DFT results

rhombohedral Ni$_2$Cu$_4$Al [R3m] by DFT (r2SCAN) => near-Fermi-level density of states (DOS, window half-width ≈ 0.2 eV) 0.584 states/eV per atom, largest on-site spin moment 0.479 μ_B
tetragonal Mn$_6$SiGeC$_2$ [I$\bar{4}$2m] by hybrid DFT (HSE06) (remark: doubtful) => volume 14 Å³ per atom